r2SCAN+rVV10 on rev-vdW-DF2 geometries run on unpassivated (0001) face of hexagonal La2O3, ordered monolayer of the carboxylic acid C19H38O2 (R-COOH → RCOO* + H*, R = octadecyl, H* on a surface anion), molecular coverage 2.99 nm⁻², 2 per periodic cell (remark: this kind of calculation missed its lab check; such changes were mostly too negative; includes a rearrangement of the surface) finished: ΔΦ (vacuum level shift, no band bending) = -0.84 eV
optB88-vdW on rev-vdW-DF2 geometries run on bare (111)-oriented nickel surface, ordered monolayer of the thiol C12H23F3S (R-SH → RS* + ½ H2, R = 12,12,12-trifluorododecyl), molecular coverage 3.21 nm⁻², 1 per periodic cell (remark: this kind of calculation missed its lab check; such changes were mostly too negative; noisy by about 0.05 eV) finished: work function shift ΔΦ on coating = -0.97 eV